{"formula": "CoNi2Au3Sn6", "sg": "C2/m", "case": "(100)-oriented surface, 12.7 Å film", "xc": "PBEsol", "work function [eV]": 4.63}